Calculated properties

At the r²SCAN+rVV10 level, the (101̄0) face of MoIr (R3̄m, #166) (3.9 Å film) shows a calculated band-gap energy of 0.00 eV. Experiment gives bulk MoIr (Pmma) a band gap of 0 eV (a metal, no gap). According to DFT (PBE), InB₃P₂Sb₂ (R3m, #160) has a calculated band-gap energy of 0.00 eV. According to PBE0, InScN2 (Cm) has a calculated band-gap energy of 3.22 eV. According to HSEsol, the (311) face of antifluorite Mg₂Ge (5.8 Å film) has a calculated band-gap energy of 0.00 eV. In experiments on bulk Mg2Ge (Fm-3m), the band gap is 0.53 eV (300 K, indirect).